Calculated properties

Formula; Theory; Interfacial distance [Å]
SnO2(100) (rutile type) covered by Sb(0001); r2SCAN+rVV10; 2.33